Task: estimate the DLPNO-CCSD(T)/CBS//B3LYP-D4 plus ωB97M-V/SMD solvation result for the aqueous oxidation of the In-P bond of In(OH)2(H2O)-PH2 (a cluster model of InP) by H2O2 (no further explicit waters, etchant at 1 mol/L, an alternative to the lowest path found, multistep oxidation) (remark: this method missed its lab check; the vibrations don't confirm a saddle; the metal has fewer neighbors than in many solids, so may react far more easily than its film; the metal may hold too few waters; ωB97M-V's barriers on metals are below measured ones).
Answer: ΔG‡(25 °C, largest rise from reactants or any earlier minimum) 105.9 kJ mol⁻¹

Task: estimate the r2SCAN-D4/SMD//B3LYP-D4 result for HF-mediated Si–N bond breaking with H3O⁺ participation in the SiF3-NHSiF3 cluster model of SiN_x in aqueous media (associative reaction path, 1 M etchant as a preformed complex, 3 added explicit waters) (remark: this method missed its lab check; rough, as its top isn't a saddle; ωB97M-V's Si-N barriers are far below those from measured etch rates).
Answer: ΔG‡(25 °C, largest rise from reactants or any earlier minimum) 29.3 kJ mol⁻¹ and log₁₀(k_TST/s⁻¹) per bond (25 °C, [preassociated etchant] = 1 M) 7.7

Task: estimate the r2SCAN-D4/SMD//B3LYP-D4 result for hydrated HF2⁻ cleaving the Ge-Ge bond of Ge(OGeH3)(GeH3)2-GeH3, a cluster model of Ge under its native oxide (3 additional explicit waters, etchant concentration 1 mol/L, associative mechanism, alternative to the lowest-energy path located) (remark: this method missed its lab check; rough, as a constrained structure stands in for a saddle; ωB97M-V's barriers for Ge and SiGe are far above those from measured etch rates).
Answer: ΔG‡(25 °C, largest rise from reactants or any earlier minimum) 127.4 kJ mol⁻¹

Q: What does ωB97M-V/SMD//B3LYP-D4 give for H2SO5-mediated oxidation of the silicon model compound Si(SiH3)F2–H at the Si–H bond in aqueous solution (stepwise oxidation mechanism, with 3 additional explicit waters, etchant as a preformed complex at 1 M) (remark: this method missed its lab check)?
A: The ΔG‡(25 °C, largest rise from reactants or any earlier minimum) is 97.1 kJ mol⁻¹ and the log₁₀(k_TST/s⁻¹) per bond (25 °C, [preassociated etchant] = 1 M) is -4.2.

Q: What does ωB97M-V/SMD//B3LYP-D4 give for the aqueous cleavage of the Si-Si bond of SiH(SiH3)2-SiH3 (a cluster model of silicon) by F⁻ (4 further explicit waters, etchant at 1 mol/L, an alternative to the lowest path found, associative path) (remark: this method missed its lab check)?
A: The ΔG‡(25 °C, largest rise from reactants or any earlier minimum) is 110.1 kJ mol⁻¹.

Task: estimate the r2SCAN-D4/SMD//B3LYP-D4 result for F⁻-induced rupture of the Si–Si bond in the model silicon cluster SiH(SiH3)(OH)-SiH3 in water with NH4⁺ present (associative alternative to the most favorable pathway found, 1 M etchant as a preformed complex, 3 added explicit waters) (remark: this method missed its lab check).
Answer: ΔG‡(25 °C, largest rise from reactants or any earlier minimum) 68.1 kJ mol⁻¹

Task: estimate the LC-ωPBE-D3(BJ)/SMD//B3LYP-D4 result for the aqueous cleavage of the In-N bond of InCl2(H2O)-NHIn(OH)2(H2O) (a cluster model of InN) by HF with H3O⁺ (3 further explicit waters, etchant at 1 mol/L, its parts already together, a path on which the metal first binds the new group) (remark: this method missed its lab check; the metal has fewer neighbors than in many solids, so may react far more easily than its film; the metal may hold too few waters; ωB97M-V's barriers on metals are below measured ones; forms with a further bridge, which can be much lower, were left out).
Answer: ΔG‡(25 °C, largest rise from reactants or any earlier minimum) 68.2 kJ mol⁻¹ and log₁₀(k_TST/s⁻¹) per bond (25 °C, [preassociated etchant] = 1 M) 0.8

Task: estimate the PBE0-D3(BJ)/SMD//B3LYP-D4 result for the cleavage of the Si-H bond of SiH(GeH3)2-H (a cluster model of SiGe) by F⁻ with NH4⁺ in aqueous solution (associative reaction path, 1 M etchant as a preformed complex, 3 added explicit waters) (remark: this method missed its lab check).
Answer: ΔG‡(25 °C, largest rise from reactants or any earlier minimum) 93.4 kJ mol⁻¹ and log₁₀(k_TST/s⁻¹) per bond (25 °C, [preassociated etchant] = 1 M) -3.6

Q: What does ωB97M-V/C-PCM//B3LYP-D4 give for the wet-etch step in which aqueous HF cleaves the Si-H bond on silicon (modeled as the cluster Si(SiH3)3-H) (1 explicit waters beyond the reactants, c(etchant) = 1 mol/L, direct, no adduct) (remark: this method missed its lab check)?
A: The ΔG‡(25 °C, largest rise from reactants or any earlier minimum) is 170.5 kJ mol⁻¹ and the log10 k (Eyring, per bond, k in s⁻¹, 25 °C, 1 M etchant) is -17.1.

Q: What does r2SCAN-D4/SMD//B3LYP-D4 give for Si–O scission in Si(OH)3-OH(aq) by F⁻(aq) (+1 explicit H2O, [etchant] = 1 M, associative route) (remark: this method missed its lab check; with so few waters the barrier may be far off)?
A: The ΔG‡(25 °C, largest rise from reactants or any earlier minimum) is 56.0 kJ mol⁻¹ and the log10 k (Eyring, per bond, k in s⁻¹, 25 °C, 1 M etchant) is 3.0.

Task: estimate the DLPNO-CCSD(T)/CBS//B3LYP-D4 plus ωB97M-V/SMD solvation result for acid hydrolysis of the Si–F bond in Si(OH)3-F by aqueous H3O⁺ (with 2 extra explicit water molecules and 1 M etchant, via an associative route) (remark: this method missed its lab check; probably too high, as the hydronium must stay beside the bond).
Answer: ΔG‡(25 °C, largest rise from reactants or any earlier minimum) 97.4 kJ mol⁻¹ and log10 k (Eyring, per bond, k in s⁻¹, 25 °C, 1 M etchant) -4.3

Q: What does LC-ωPBE-D3(BJ)/SMD//B3LYP-D4 give for the aqueous cleavage of the Si-O bond of Si(C(CH3)3)(CH3)2-OSiH3 (a cluster model of a silylated oxide or low-k film) by acid hydrolysis with H3O⁺ (microsolvated by 3 additional H2O, c(etchant) = 1 mol/L, direct path without an adduct) (remark: this method missed its lab check; probably too high, as the hydronium must stay beside the bond)?
A: The ΔG‡(25 °C, largest rise from reactants or any earlier minimum) is 114.7 kJ mol⁻¹ and the log10 k (Eyring, per bond, k in s⁻¹, 25 °C, 1 M etchant) is -7.3.